DFT results

Compound  Case  Method  Remark  C_Q (e²qQ/h) of ¹¹⁵In [MHz]  Quadrupolar asymmetry
In-Ga-Zn oxide (amorphous, 2:3:1 metal atomic ratio)  In atom (bonded to 5 O; 3.98 Å from the defect) at an O vacancy (charge 0; the missing O was bonded to 3 In and 1 Ga; nearest metals In at 1.7 Å, In at 2.3 Å, Ga at 2.5 Å, Ga at 2.8 Å and In at 2.8 Å)  r²SCAN  such values missed their lab check, which had only other elements; a learned potential made the glass  187  0.50